According to r2SCAN+U, MnIn2O5 (Pnma, no. 62) has a 2p-projected electron count per O site in the occupied bands of 4.9 and a VBM-referenced center of mass of the occupied O 2p partial DOS of -2.69 eV.
According to r²SCAN, Mg6Zn5In (P2/m, no. 10) has a 3d-projected electron count per Zn site in the occupied bands of 10, a band center ε_3d − EF of occupied Zn states of -7.68 eV, a 5s-projected electron count per In site in the occupied bands of 1.7, a band center ε_5s − EF of occupied In states of -6.01 eV, a 5p-projected electron count per In site in the occupied bands of 3.7 and a band center ε_5p − EF of occupied In states of -3.00 eV.
According to r²SCAN, Mg5In6Sn (Immm, no. 71) has a 5p-projected electron count per Sn site in the occupied bands of 2.7 and a band center ε_5p − EF of occupied Sn states of -3.34 eV.
According to r²SCAN, ScMg2Hf (P4mm, no. 99) has a 3d-projected electron count per Sc site in the occupied bands of 2.0, a band center ε_3d − EF of occupied Sc states of -0.97 eV, a 5d-projected electron count per Hf site in the occupied bands of 3.4 and a band center ε_5d − EF of occupied Hf states of -1.15 eV.